Computed values

r2SCAN gives Al2Hf6N (space group No. 225) a N(EF) including spin-orbit coupling of 0.89 per eV per atom and a cohesive energy per atom with spin-orbit coupling (SOC) of 5.94 eV atom⁻¹. r2SCAN+U predicts that FeO8P2Zn (space group No. 11) has a formation energy per atom of -2.04 eV atom⁻¹. r2SCAN with spin–orbit coupling gives LuO3Y (space group No. 5) a VB spin splitting of 10 meV, a valence-band spin-splitting strength αv of 0.10 eV Å and a SOC-induced conduction-band spin splitting of 0.00 meV. r2SCAN predicts that CNV4 (space group No. 14) has a cell volume per atom of 10.5 Å^3/atom.